- ScAl5N6 (Cm), neutral N vacancy (site 1 of 6), 36-atom cell: GGA-PBEsol average outward displacement of the defect's nearest neighbors -0.031 Å, largest displacement of a host atom 0.153 Å
- CrSiTe3, neutral Si-on-Cr antisite in a sheet, cell size N_atoms = 30: HSE06 total spin moment per cell 14 μ_B, largest single-site spin moment (m_max) 3.454 μ_B
- VGe2 (No. 180), (0001)-oriented surface, 10.9 Å slab: r²SCAN (remark: doubtful) workfunction 4.3 eV
- SnGeSiN4 (No. 11), Ce incorporated on the Sn sublattice, substituted fraction x = 1/4: GGA-PBE substitution energy -2.6 eV